First-principles data

Crystal & Symmetry & Method & Result \\
\hline
HfSi3C2Ge2 & No. 156 & PET-MAD-S 1.6 (machine-learned potential) & atomic volume 14.9 Å³/atom \\
cubic perovskite PbGeO3 & - & PBE & G_VRH 103.6 GPa; E_Hill 256.1 GPa; elastic constant C11 258.2 GPa; elastic constant C12 113.0 GPa; elastic constant C44 131.6 GPa; isotropic Poisson ratio (VRH) 0.235 \\